Computed values

Within PBE+D3(BJ), orthorhombic Mo3 Se8 W1 in Imm2, orthorhombic (+1.2% equibiaxial strain in (010)) is found to have an a-axis lattice constant of 3.319 angstrom, a b-axis lattice constant of 25.36 angstrom, a unit-cell parameter c of 5.748 angstrom, a theoretical density of 7.577 g/cm^3, an average nearest-neighbor distance of 2.537 angstrom and a shortest Se nearest-neighbour distance of 2.536 angstrom.
monoclinic Al1 Ga1 N2 in Cm, monoclinic was studied in PBEsol, where its a-axis lattice constant equals 16.34 angstrom, its b-axis lattice constant equals 3.146 angstrom, its unit-cell parameter c equals 5.094 angstrom, its theoretical density equals 4.745 g/cm^3, its average nearest-neighbor distance equals 1.904 angstrom and its lattice parameter β (conventional cell) equals 90.00 °.
triclinic Al1 In3 N6 Sc2 in P1, triclinic was studied in PBE, where its a-axis lattice constant equals 6.019 angstrom, its b-axis lattice constant equals 6.028 angstrom, its unit-cell parameter c equals 6.527 angstrom, its theoretical density equals 5.188 g/cm^3, its average nearest-neighbor distance equals 2.037 angstrom and its shortest In nearest-neighbour distance equals 2.141 angstrom.
hexagonal Mo1 Re1 S2 Se2 in P-6m2, hexagonal (+2.4% equibiaxial strain in (0001)) was studied in PBE+D3(BJ), where its a-axis lattice constant equals 3.226 angstrom, its unit-cell parameter c equals 12.27 angstrom, its theoretical density equals 7.573 g/cm^3, its average nearest-neighbor distance equals 2.474 angstrom, its shortest Se nearest-neighbour distance equals 2.528 angstrom and its longest Se–X distance (X = first-shell neighbor) equals 2.528 angstrom.